formula	symmetry	case	method	remark	result
Hf$_2$CuZn$_6$	P-3m1, No. 164	neutral point defect V$_{Zn}$, 27-atom simulation cell, with respect to the elemental phases	hybrid DFT (HSE06)	doubtful: it includes the strain energy of another functional's geometry	formation energy 0.7 eV
La2NiCuO6	R-3	-	DFT (r2SCAN)	-	lattice constant a 5.459 Å; lattice constant c 13.13 Å; density 7.293 g/cm³; mean distance to the nearest neighbour 2.019 Å; shortest distance between two atoms 1.894 Å
Hf$_4$FeZn$_3$	P4/mmm, No. 123	neutral point defect V$_{Fe}$, 32-atom simulation cell, with respect to the elemental phases	MACE-MPA-0 (machine-learned potential)	-	formation energy 1.6 eV
Ti$_5$In$_2$Sb	I4/mmm, No. 139	-	DFT (PBEsol)	-	elastic constant C33 166.0 GPa; elastic constant C44 92.87 GPa; Poisson's ratio (Hill average) 0.275; longitudinal speed of sound in a polycrystal 5.423 km/s; transverse speed of sound in a polycrystal 3.019 km/s; elastic Debye temperature 383.4 K
AgC$_4$N$_3$	Ima2, No. 46	-	vdW-DF-C09	-	calculated widest gap near the Fermi level 3.400 eV; calculated gap between filled and empty levels 3.400 eV
Zr$_2$PtGe$_2$ (100) surface	C2/m, No. 12	t$_{film}$ = 8.9 Å	vdW-DF-cx	-	density of states within about 0.2 eV of the Fermi level 0.720 states/eV per atom
Li$_3$ZnAg$_3$	Amm2, No. 38	-	DFT (PBEsol)	doubtful: it relaxed to a cell whose proportions differ from the given one's by over 8%	density of states within about 0.4 eV of the Fermi level 0.296 states/eV per atom; energy of mixing from Li4Ag3 and Zn4Ag3 in the I4/mmm structure -44.43 meV/atom
IrRh$_2$Zn (100) surface	I-4m2, No. 119	t$_{film}$ = 3.8 Å	DFT (r2SCAN)	-	work function 4.9 eV
Y$_5$ZrN$_6$ (010) surface	C2/m, No. 12	t$_{film}$ = 5.1 Å	DFT (r2SCAN)	-	mean distance to the nearest neighbour 2.306 Å; distance between the film's outermost nuclei 3.304 Å; shortest distance between two atoms 2.217 Å
Mg$_3$RhCu$_2$	P4/mmm, No. 123	-	PET-OMAD-S (machine-learned potential)	-	bulk modulus 83 GPa
CaTiNbIr$_2$	I-4m2, No. 119	point defect Ba$_{Ca}$, site fraction 1/5	r²SCAN+SOC	-	density of states within about 0.4 eV of the Fermi level 0.607 states/eV per atom
hexagonal CrSi$_2$	-	point defect Mo$_{Cr}$, site fraction 1/9	DFT (r2SCAN)	-	lattice constant a 4.396 Å; lattice constant c 6.345 Å; mean distance from the doped site to its 10 nearest neighbours 2.548 Å; change in volume per atom 1.875 %